(211) Y2BeAl2O7 surface [#113]
functional: r²SCAN
surface energy per unit area: 1.4 J m-2

GaSn4Sb [P63mc], (21-30) surface
functional: r2SCAN+rVV10
surface energy per unit area: 0.7 J m-2

CaPb2SnTe4 [P4/mmm], (110) surface
functional: r2SCAN+rVV10
surface energy per unit area: 0.4 J m-2

(112) Cr2B surface [#140], nonmagnetic calculation
functional: r²SCAN
surface energy per unit area: 3.8 J m-2

(11-2) CaReSiO5 surface [#15]
functional: r²SCAN
surface energy per unit area: 1.4 J m-2

(110) WFe7C surface [#119]
functional: r²SCAN
surface energy per unit area: 2.4 J m-2

Hf2VRu3 [P-3m1], (11-20) surface
functional: r²SCAN
surface energy per unit area: 2.4 J m-2

(101) Mn3Fe4Pd surface [#69]
functional: r²SCAN
surface energy per unit area: 2.0 J m-2

(01-15) HfN surface [#166]
functional: r²SCAN
surface energy per unit area: 2.1 J m-2

(10-11) InGaS3 surface [#169]
functional: r2SCAN+rVV10
surface energy per unit area: 0.6 J m-2

Fe3ReO8 [C2], (20-1) surface
functional: r²SCAN
surface energy per unit area: 0.5 J m-2

(103) NdCoSi surface [#109]
functional: r²SCAN
surface energy per unit area: 1.4 J m-2

Y3VPd12 [Im-3m], (110) surface
functional: r²SCAN
surface energy per unit area: 1.7 J m-2

BaMoO3F2 [P-1], (1-10) surface
functional: r²SCAN
surface energy per unit area: 0.3 J m-2

(10-11) NbRh2Pd surface [#166]
functional: r²SCAN
surface energy per unit area: 2.3 J m-2

(210) BiNbReO6 surface [#33]
functional: r²SCAN
surface energy per unit area: 1.0 J m-2

(10-11) Sc2Fe9Ga4Si2 surface [#166]
functional: r²SCAN
surface energy per unit area: 1.9 J m-2

(110) KTl2ScF6 surface [#225]
functional: r²SCAN
remark: perhaps lowered by a distortion
surface energy per unit area: 0.2 J m-2

(102) TaNb2 surface [#139]
functional: r²SCAN
surface energy per unit area: 2.5 J m-2

Nb2V4O9 [P1], (10-2) surface
functional: r²SCAN
surface energy per unit area: 1.5 J m-2

(31-1) GaSn3Sb surface [#12]
functional: r2SCAN+rVV10
surface energy per unit area: 0.8 J m-2

(001) Nb6WBi surface [#129]
functional: r²SCAN
surface energy per unit area: 0.1 J m-2

CaAg2F8 [P4/mcc], (112) surface
functional: r²SCAN
surface energy per unit area: 0.4 J m-2

(112) Mn2Fe5GaN8 surface [#8]
functional: r²SCAN
surface energy per unit area: 1.6 J m-2